Simulation summary

When PTa (I41md) ([001] axis strained uniaxially by +2%) is calculated with HSE06, the volume per atom is 16 A^3/atom.